DFT results

Crystal; Symmetry; System; Method; Remark; Result
SbFeO3; R3c; spins ferromagnetic; DFT-LDA; -; volume 10.9 Å³/atom
SnAuAg2; P3m1, No. 156; -; PBE+rVV10L; doubtful; "density of states within about 0.2 eV of the Fermi level 0.303 states/eV per atom; mean Fermi velocity 11.10 10⁵ m/s"